When La3NaAu2O6 (C2/m) is calculated with DFT (PBEsol), the average nearest-neighbor distance at the 2-coordinate Na site is 2.145 Å.

We ran DFT (PBE) on InNa7O4 (C2/m) and found that its average nearest-neighbor distance at the 2-coordinate Na site is 2.223 Å.